Calculations on a neutral Ge atom on Si's site in 2×1-reconstructed clean Si(001) surface at +3.0% biaxial in-plane strain (lateral cell area of 2.51 nm²) with rev-vdW-DF2//r2SCAN+rVV10 (remark: r2SCAN+rVV10 missed its lab check) yield an E(layer 6) − E(layer 9) of 0.00 eV. With rev-vdW-DF2, we obtain for Mo(111) with adsorbed CH$_2$CCHCCH a ΔZPE of adsorption of -0.02 eV, a Bader charge on the adsorbate (net) of -2.23 e, an adsorption-induced work function shift Δφ for a surface area of 1.2 nm² per adsorbate of -0.21 eV and a highest harmonic vibrational frequency of the adsorbate of 3018 cm^-1.